When an ordered monolayer of the phosphonic acid C18H39O3P (R-PO(OH)2 → RPO3H* + ½ H2, R = octadecyl) on unmodified nickel (111) (3.85 molecules per nm², 1 per cell) is calculated with optB88-vdW on rev-vdW-DF2 geometries (remark: this kind of calculation missed its lab check; such changes were mostly too negative; noisy by about 0.05 eV), the change in work function on coating is -1.09 eV.

When the reaction Ti-O + NH3 → Ti-NH2 + H-O of one molecule with one Ti-O bond in SrTiO3 with an amorphous structure (at one 1.92 Å bond picked as typical, with the attacked Ti bonded to 5 O, and the leaving O to 3 Ti and 2 Sr at angles of 84°, 92°, 102° and 114° to the bond, with the molecule beside it, before it reacts) is calculated with r2SCAN+rVV10 (remark: a learned potential made the glass; other bonds change too), the Bader charge of the attacked Ti is 2.20 e, the Bader charge of the leaving O is -1.23 e, the Bader charge of the molecule's N is -1.46 e and the Bader charge of the transferred H is 0.42 e.

When an In atom (bonded to 6 O; 3.37 Å from the defect) at two interstitial H from a split H2 (charge 0; as one H on metal and a hydroxyl; the metals nearest to either H are In at 1.9 Å, In at 2.0 Å, In at 2.5 Å, In at 2.6 Å and In at 2.7 Å) in amorphous In-Ga-Zn oxide (In:Ga:Zn = 10:1:1) is calculated with r²SCAN (remark: not checked against measurements; a learned potential made the glass; with the core hole its sign may differ), the initial-state In 1s binding-energy shift (relative to its element's mean in the defect-free film) is 0.10 eV and the initial-state In 1s binding-energy shift (relative to the same atom without the defect) is 0.05 eV.

We ran HSE06-D3(BJ)//r2SCAN+rVV10 on the reaction YCl2* + F* → YFCl2(g) at the added Y atom (originally bonded to 6 F) on YF3(010) with one added YF3 unit (1.66 nm² cell) (remark: not checked against measurements) and found that its desorption energy of the etch product is 3.08 eV.

We ran LAK on r2SCAN geometries on an O atom (bonded to 3 In and 1 Zn; 2.65 Å from the defect) at an O vacancy (charge 0; the missing O was bonded to 2 In and 2 Zn; nearest metals Zn at 1.4 Å, In at 1.8 Å, Zn at 1.9 Å, In at 2.5 Å and In at 3.5 Å) in a-InGaZnO (In:Ga:Zn = 2:1:3) (remark: such values missed their lab check; a learned potential made the glass) and found that its quadrupole coupling C_Q of ¹⁷O is 0.98 MHz.

When gaseous TaH2Cl2 (name: dichlorodihydridotantalum) is calculated with binary-encounter-Bethe (BEB) theory on G0W0 levels//ωB97X-D3(BJ) (remark: not checked against measurements), the total electron-impact ionization cross section at 50 eV is 12.3 Å², the total electron-impact ionization cross section at 70 eV is 12.6 Å², the total electron-impact ionization cross section at 100 eV is 12.0 Å², the total electron-impact ionization cross section at 200 eV is 9.24 Å², the total electron-impact ionization cross section at 500 eV is 5.29 Å² and the total electron-impact ionization cross section at 1000 eV is 3.18 Å².

When the O-Ti pair (O(i)–Ti(Si)) in 4H-CSi (4H polytype, charge +1, spin 1/2, on the quasi-cubic site of Si, about Cs symmetry) is calculated with r2SCAN on HSE06 geometries, the net spin on all the C atoms is 0.75 electrons, the net spin on all the O atoms is 0.07 electrons, the net spin on all the Si atoms is 0.05 electrons and the net spin on all the Ti atoms is 0.13 electrons.

When the reaction NH2* → NH* + H* (decomposition of an adsorbed fragment; the group's H moves to a surface Ge atom that is two bonds from its site, and its N atom bonds to a surface Ge atom that is bonded to its site) at the two atoms of one dimer (Si-NH2 and Si-H) on otherwise adsorbate-free Si0.5Ge0.5(001) 2×1 surface, epitaxially strained to Si (−2.0%) (2.36 nm² cell) is calculated with r2SCAN+rVV10 (remark: a state with two lone dangling bonds may have a lower, spin-polarized form; one random arrangement of the alloy; the reference surface relaxed to a lower form), the length of the new H-Ge bond in the product is 1.55 Å and the length of the new N-Ge bond in the product is 1.97 Å.

When SiHBr2 adsorbed on the Si-terminated Mo5Si3(110) surface is calculated with rev-vdW-DF2, the net Bader charge on the adsorbate is -0.36 e, the work function change on adsorption (one adsorbate per 1.01 nm²) is 0.34 eV and the highest harmonic wavenumber of the adsorbate is 1494 cm-1.

When La replacing Hf (La(Hf)) in ferroelectric orthorhombic HfO2 (charge +1, spin 1, about C1 symmetry, nucleus: O with 2 Hf at 2.02 to 2.13 Å, 1 O at 2.29 Å and 1 La at 2.49 Å, 2.29 Å from the atom with the most spin) is calculated with HSE (remark: a lower, rearranged state exists; the defect's images may have set the spin's place; the electron may be partly the host's own), the isotropic ¹⁷O hyperfine coupling a is -23.3 MHz, the axial ¹⁷O hyperfine coupling b (A∥ = a + 2b) is -30.1 MHz, the quadrupole coupling eQVzz/h of ¹⁷O is -6.01 MHz, the field-gradient asymmetry η is 0.54, the net spin on the atom (in its Voronoi cell) is 0.369 electrons and the net s spin on the atom (in its PAW sphere) is 0.008 electrons.

We ran HSE on wurtzite GaN:Ca (18.8% of cation sites) with compensating N vacancies (6.25% of N sites) (stress-free, one quasi-random Ga39Ca9N45 cell) (remark: the same calculation in r2SCAN+rVV10 missed its lab check) and found that its optical permittivity perpendicular to c is 5.38 and its optical permittivity along c is 5.43.

We ran rev-vdW-DF2 on the reaction Ir(hfac)(CO)2(g) + 15/2 H2O2(g) → Ir(s) + 7 CO2(g) + 5 H2O(g) + 6 HF(g) (hfac: hexafluoroacetylacetonate) (remark: this method missed its lab check, putting depositions too far uphill) and found that its electronic reaction energy is -26.09 eV, its reaction free energy with each gas at 1 bar (200 °C) is -32.67 eV, its reaction free energy with each gas at 1 bar (300 °C) is -33.95 eV and its reaction free energy with each gas at 1 bar (400 °C) is -35.23 eV.

We ran r²SCAN on Sc on Ga's site next to interstitial N in wurtzite GaN (P63mc) (charge +2, Cs symmetry, local vibrational mode: the 3rd highest of 3, in a phonon gap) (remark: its lab check passed, but had no case like this) and found that its harmonic wavenumber is 392 cm-1, its harmonic wavenumber (¹⁵N in place of ¹⁴N at the defect's N) is 387 cm-1 and its harmonic wavenumber (¹⁵N in place of ¹⁴N at an N 1.18 Å from the defect's N) is 387 cm-1.

When the 8-cation-layer free-standing (100) slab of NaCl-type ZnO (Fm-3m) (2×2 cell, with 4 H2O taken up on each face per 36 Å² cell) is calculated with one-shot HSE06 on r2SCAN+rVV10 orbitals and geometries (remark: this method missed its lab check; sensitive to the arrangement of H; the k-mesh can miss a band edge), the ionisation energy (from the bulk band edge, mean of both faces) is 6.84 eV.

We ran HSE on C replacing O (C(O)) in rutile O2Sn (P42/mnm, #136) (net spin 0 μB at charge 0 and 1 μB at charge -1) (remark: one charge is never the lowest (negative U); a lower electronic state was found; such values missed their lab check) and found that its relaxation energy (charge 0, from the geometry of charge -1) is 0.81 eV, its Huang Rhys factor (charge 0, from the geometry of charge -1) is 20, its effective phonon energy (charge 0, along the 0/-1 configuration coordinate) is 33 meV, its relaxation energy (charge -1, from the geometry of charge 0) is 0.83 eV, its Huang Rhys factor (charge -1, from the geometry of charge 0) is 19 and its effective phonon energy (charge -1, along the 0/-1 configuration coordinate) is 35 meV.

We ran GGA-PBEsol on the Br adatom on the (0001) surface of hexagonal Ru (P63/mmc, #194) (unreconstructed, with the B step (close-packed, with a triangular microfacet), on the vicinal (01-19) surface with terraces 10.5 Å wide on average, between A and B steps in turn, one Br per 8.1 Å of step, with Br in the terrace's middle, in an fcc hollow, bonded to 3 Ru of the terrace) and found that its height above the unrelaxed terrace is 1.98 Å and its shortest Br-Ru distance is 2.55 Å.

We ran r²SCAN on an O atom (bonded to 2 In and 1 Ga; 3.14 Å from the defect) at interstitial H (charge +1; as a hydroxyl; nearest metals In at 2.6 Å, Ga at 2.6 Å, Ga at 2.7 Å, In at 2.9 Å and In at 2.9 Å) in amorphous In-Ga oxide (In:Ga = 3:1) (remark: not checked against measurements; a learned potential made the glass; without the cell's charged background, about 0.2 eV higher per unit of positive charge; with the core hole its sign may differ) and found that its initial-state O 1s binding-energy shift (relative to its element's mean in the defect-free film) is 0.05 eV and its initial-state O 1s binding-energy shift (relative to the same atom without the defect) is 0.11 eV.

When the Sn-N pair (Sn(In)–N(O)) in bixbyite In2O3 (Ia-3, #206) (in its lowest form at each charge) is calculated with HSE (remark: the pair may not be bound; not checked against measurements), the relaxation volume (charge +2, Fermi level at the valence band top) is 1.5 Å³, the relaxation volume (charge +2, Fermi level at the conduction band bottom) is 13.4 Å³, the slope of the formation energy with tensile biaxial strain in the (001) plane (charge +2, Fermi level at the valence band top, minimum over orientations) is -105 meV/%, the slope of the formation energy with tensile biaxial strain in the (001) plane (charge +2, Fermi level at the valence band top, maximum over orientations) is 108 meV/%, the slope of the formation energy with tensile strain under uniaxial stress along [110] (charge +2, Fermi level at the valence band top, minimum over orientations) is -59 meV/% and the slope of the formation energy with tensile strain under uniaxial stress along [110] (charge +2, Fermi level at the valence band top, maximum over orientations) is 78 meV/%.

When Nb on C's site in C (Fd-3m) (charge -1, spin 1, about Td symmetry, nucleus: C with 4 C at 1.52 to 1.55 Å, 3.94 Å from the atom with the most spin, mean of 12 alike) is calculated with r2SCAN on HSE06 geometries, the net spin on the atom (in its Voronoi cell) is 0.005 electrons.

When an ordered monolayer of the aminosilane C8H21NSi (O-H* + R-SiMe2(NMe2) → O-SiMe2R* + HNMe2, R = butyl) on monoclinic ZrO2(-111) hydroxylated to 4.5 bridging OH nm⁻² (2.25 molecules per nm², 1 per cell) is calculated with rev-vdW-DF2 (remark: this kind of calculation missed its lab check; such changes were mostly too negative; includes a rearrangement of the surface), the change in work function on coating (the step in the vacuum level, with no band bending) is 0.12 eV.

We ran r2SCAN ΔSCF on r2SCAN+rVV10 geometries on an O atom (in C7H12HfNO; bonded to H and Hf, and to Ta of the surface) of the adsorbed product of the step O-Hf(C5H5)(NMe2)2* + H2O → O-Hf(C5H5)(NMe2)(OH)* + HNMe2 (earlier: HfCp(NMe2)3 binds at O-H and loses NMe2 as HNMe2) on amorphous Ta2O5 with 4.7 OH groups/nm² (coverage 0.79 per nm²) (remark: its lab check passed, but had no case like this; one small patch, and a learned potential made the glass; the surface is metastable, as it has a lower form; the product may have lower forms) and found that its core-level O 1s binding energy (from the vacuum level of the adsorbate-free surface, calibrated to one measured line) is 536.76 eV, its core-level O 1s binding-energy shift (relative to the substrate's own line) is 1.53 eV, its initial-state part of the O 1s shift (relative to the substrate's own line) is 0.65 eV and its final-state (screening) part of the O 1s shift (relative to the substrate's own line) is 0.88 eV.

We ran HSE06 on r2SCAN geometries on an O atom (bonded to 1 In and 2 Ga at 1.83 to 2.44 Å) in amorphous In-Ga-Zn oxide (In:Ga:Zn = 1:4:1) (defect-free, quenched sample 4) (remark: such values missed their lab check; a learned potential made the glass) and found that its quadrupole coupling C_Q of ¹⁷O is 6.07 MHz.

We ran rev-vdW-DF2 on an ordered monolayer of the thiol C6H6S (R-SH → RS* + ½ H2, R = phenyl) on unmodified rhenium (0001) (4.36 molecules per nm², 2 per cell) and found that its mean number of bonds to the surface is 3 per molecule and its mean bond length from the molecule's S to the surface's Re is 2.48 Å.

When Ta(CH3)3Cl2* → Ta(CH2)(CH3)2Cl2* + H* on Cl-precovered, Si-terminated TaSi2(10-12) (7.9 Cl/nm²) (1.53 nm² cell) is calculated with r2SCAN+rVV10//rev-vdW-DF2 (remark: the same calculation in rev-vdW-DF2 missed its lab check on clean surfaces' barriers; the surface itself rearranges; counts from the reactant's rearranged layer; the top may be too high, as its layer is in a higher form than the reactant's; may include a further rebuilding of the surface; it binds differently on the clean surface), the energy of the transition state less that on the clean surface, both relative to the gas is 2.67 eV.